Computed values

BaSr2MgSi2O8 (P-3m1) | r2SCAN | mean phonon frequency (Ba): 97 cm-1 | mean phonon frequency (Sr): 140 cm-1 | mean phonon frequency (Mg): 334 cm-1 | mean phonon frequency (Si): 597 cm-1 | mean phonon frequency (O): 445 cm-1
cobalt digermanide (I4/mcm) | r2SCAN | mean phonon frequency (Co): 181 cm-1 | mean phonon frequency (Ge): 159 cm-1